Computed values

1. CdPb4S3Se2 (space group I4/mmm): AM05 calculated direct gap E<sub>g</sub>,dir 0.879 eV
2. SrCaY4O8 (space group Amm2): DFT-HSE06 calculated direct gap E<sub>g</sub>,dir 4.722 eV